| crystal | space group | method | result |
|---|---|---|---|
| Co₂O(PO₄) | I4₁/amd | r2SCAN meta-GGA | volumetric mass density 4.43 g/cc; E_compound − E_competing phases 27 meV/atom; cohesive energy Ec 5.13 eV atom⁻¹; total DOS at the Fermi energy 0.15 per eV per atom |
| K₂Ge₂SiO₇ | P2₁ | r2SCAN meta-GGA | volumetric mass density 3.37 g/cc; E_compound − E_competing phases 22 meV/atom; cohesive energy Ec 5.04 eV atom⁻¹ |
| LaTiClF₆ | P4/nmm | r2SCAN meta-GGA | volumetric mass density 3.94 g/cc; E_compound − E_competing phases 18 meV/atom; cohesive energy Ec 5.48 eV atom⁻¹ |
| Ti3Tl2B4 | P-3m1 | r2SCAN meta-GGA | volumetric mass density 8.49 g/cc; E_compound − E_competing phases 126 meV/atom; cohesive energy Ec 5.42 eV atom⁻¹; total DOS at the Fermi energy 0.59 per eV per atom |